Computed values

Crystal  Theory  Metal–substrate distance [Å]
Pd(001)/CaCO$_3$(10−14) (calcite structure) stack  r2SCAN+rVV10  2.06
Pt(111) on Si-ended Ti3SiC2(0001) (312 MAX structure)  r2SCAN+rVV10  1.69